An O vacancy (charge +1; the missing O was bonded to 1 In and 2 Zn; nearest metals Zn at 2.0 Å, In at 2.2 Å, Zn at 2.9 Å, Ga at 3.1 Å and Ga at 3.3 Å) in low-density amorphous structure of InGaZnO4 at 5.24 grams per cubic centimetre was studied in r2SCAN meta-GGA (remark: not checked against measurements; a learned potential made the glass; it may ionize in a larger cell; this form is never the stable one in HSE06), where its standard deviation of the full EPR spectrum due to In, Ga and H hyperfine splittings equals 363.8 mT, its standard deviation of the full EPR spectrum due to In, Ga and H hyperfine splittings excluding the largest-contributing nucleus equals 78.9 mT and its spin PR (fraction of the ~170-atom supercell) equals 0.077. Within HSE06 on r²SCAN geometries, an added La atom in organosilicate glass (SiCOH), methyl-to-silicon ratio 2:3 (charge state q = +1, arithmetic mean over cells) (remark: not checked against measurements; the glass is a bond-switching model; charge or spin leaves the guest in some cells; a saddle is unconfirmed; a lower path may be missing) is found to have a ΔE‡ for 10 Å migration from the lowest-energy site of 3.71 eV. Within transition-state theory on optB88-vdW//r²SCAN+rVV10, (tert-butyl)phosphine adsorbed on pristine Si0.5Ge0.5(100) with tilted dimers in a p(2×2) arrangement (supercell area of 1.22 nm²) (remark: not checked against measurements; one random arrangement of the alloy) is found to have an Arrhenius activation energy of molecular desorption at 250 °C of 1.49 eV, a base-10 logarithm of the rate constant for desorption of the intact molecule in s⁻¹ at 150 °C of -0.5, a base-10 logarithm of the rate constant for desorption of the intact molecule in s⁻¹ at 250 °C of 3.0, a base-10 logarithm of the rate constant for desorption of the intact molecule in s⁻¹ at 350 °C of 5.2 and a base-10 logarithm of the rate constant for desorption of the intact molecule in s⁻¹ at 450 °C of 6.9. A C atom (bonded to 2 H, N and C; one of 2 alike) of intact adsorbed ethylenediamine on bare Cu(111) (coverage 1.14 per nm²) was studied in r²SCAN ΔSCF on r²SCAN+rVV10 geometries (remark: not checked against measurements; the hole is probably overscreened in this small cell), where its core-level C 1s binding-energy shift (relative to C bonded to 2 H, N and C in gaseous ethylenediamine, after adding the adsorbate-free surface's work function) equals 0.24 eV and its final-state (screening) part of the C 1s shift (relative to C bonded to 2 H, N and C in gaseous ethylenediamine, after adding the adsorbate-free surface's work function) equals -2.13 eV. Within r2SCAN meta-GGA, an O atom (bonded to 1 In and 2 Ga; 2.52 Å from the defect) at an O vacancy (charge +2; the missing O was bonded to 2 In and 2 Ga; nearest metals In at 2.2 Å, Ga at 2.2 Å, Ga at 2.3 Å, In at 2.4 Å and In at 3.0 Å) in amorphous In-Ga-Zn oxide (In:Ga:Zn = 3:2:1) (remark: such values missed their lab check; a learned potential made the glass; includes a lasting rearrangement of the glass) is found to have a C_Q(¹⁷O) of 3.52 MHz and an electric field gradient asymmetry parameter of 0.32. Within PBE0-D3(BJ)//ωB97X-D3(BJ), the gas-phase dissociative electron attachment e⁻ + HfH(NMe2) → Hf(NMe2) + H⁻ (remark: not checked against measurements; the spin-orbit correction may lower a closed shell slightly too much) is found to have a thermochemical threshold at 0 K of 2.27 eV. Within HSE06 ΔSCF on r²SCAN+rVV10 geometries, a Ga atom (in a molecule with no bond to the surface; bonded to 3 C) of intact adsorbed GaEt3 on amorphous SiO2 with a surface OH density of 4.1 nm⁻² (0.69 nm⁻² coverage) (remark: not checked against measurements; one small patch, and a learned potential made the glass; the surface is metastable, as it has a lower form) is found to have a core-level Ga 2p3/2 binding-energy shift (relative to Ga bonded to 3 C in gaseous GaEt3) of -1.45 eV. Within ωB97X-D3(BJ), the product complex of the gas-phase ligand exchange InCl3 + AlH3 → InHCl2 + AlH2Cl (singlet) is found to have a relative entropy at 298 K and 1 bar (vs. separated reactants) of -134.3 J/(mol K), a length of the additional In-Al bond between the two reactants of 2.95 Å, a Mayer bond order (MBO) of the additional In–Al bond linking the reactants of 0.20, a length of the additional In-H bond between the two reactants of 1.87 Å, a Mayer bond order (MBO) of the additional In–H bond linking the reactants of 0.45 and a length of the additional Cl-Al bond between the two reactants of 2.24 Å. Within RPBE, interstitial H at the Σ5 (310)[001] symmetric tilt grain boundary in fluorite NiSi2 (one impurity atom per 0.92 nm²) (remark: not checked against measurements; the fracture surfaces are metastable; the cut leaves faces that lie above the crystal's plain ones) is found to have a solute-induced change in the work of separation per solute atom in the Rice-Wang model, lowest-energy site on either fracture surface (negative = embrittling) of -0.74 eV. the aqueous species Co(H2PO2)(H2O)5⁺ (octahedral, quartet, ligand bound by 1 O; ligand, in any protonation state: hypophosphite) was studied in B3LYP-D4/C-PCM with 12 explicit outer waters, where its mean cobalt–ligand oxygen bond length equals 2.097 Å, its average cobalt–water bond length equals 2.146 Å, its n_HB donated to outer-shell waters equals 8 and its number of hydrogen bonds accepted from outer-sphere water molecules equals 5. Within ωB97X-D3(BJ), gaseous BHCl2⁺ (doublet, cation of: dichloroborane) is found to have an ω_harm (mode 1 of 6, numbered by increasing wavenumber) of 109 1/cm, an ω_harm (mode 2 of 6, numbered by increasing wavenumber) of 296 1/cm, an ω_harm (mode 3 of 6, numbered by increasing wavenumber) of 478 1/cm, an ω_harm (mode 4 of 6, numbered by increasing wavenumber) of 616 1/cm, an ω_harm (mode 5 of 6, numbered by increasing wavenumber) of 1192 1/cm and an ω_harm (mode 6 of 6, numbered by increasing wavenumber) of 1726 1/cm. β-Ga2O3 (C2/m) with Zr on 8.33% of the Ga sites (3.2×10²¹ cm⁻³) (periodic array of neutral dopants, site beside 6 O, at the undoped r2SCAN lattice, no spin-orbit coupling) was studied in HSE06 on r²SCAN geometries (remark: not checked against measurements), where its computed host bandgap before doping equals 4.151 eV. Within r²SCAN+rVV10, MoO2Cl2 adsorbed on a full inhibitor layer of 3-hexyne (bound by hexyne → C6H9* + ½ H2; 3.3 per nm²), less one molecule per cell, on clean Mo(110) surface (supercell area of 1.54 nm²) (remark: not checked against measurements) is found to have a molecular adsorption energy (negative if bound) of -4.70 eV. Ru on Pd's site in free-standing monolayer PdSe2 (pentagonal) was studied in HSE06 hybrid DFT (remark: a hybrid suits the metal reservoir poorly; not checked against measurements), where its formation energy when neutral (from hcp Ru and fcc Pd) equals 1.49 eV. The carbon-carbon pair (C_Al–C_Al) in sapphire (Al2O3) (charge +2, atom: O with 1 C at 1.27 Å and 2 Al at 1.96 to 2.21 Å, 1.3 Å from the defect) was studied in HSE06 ΔSCF on r²SCAN geometries (remark: such values missed their lab check), where its O 1s XPS chemical shift relative to the defect-free host equals 2.77 eV. the Si-N cleavage reaction in the SiN_x wet etch by aqueous HF (model cluster Si(OH)3-NHSiF3) (1 M etchant, 3 more waters treated explicitly, associative channel) was studied in ωB97M-V/SMD//B3LYP-D4 (remark: this method missed its lab check; ωB97M-V's Si-N barriers are far below those from measured etch rates), where its Gibbs free energy barrier at 25 °C (largest rise from the reactants or any preceding minimum) equals 56.6 kJ mol⁻¹, its log₁₀(k_TST/s⁻¹) per bond (25 °C, [etchant] = 1 M) equals 2.9 and its log k_2 (Eyring, per bond, k_2 in M⁻¹ s⁻¹, 25 °C, infinite dilution) equals 2.9.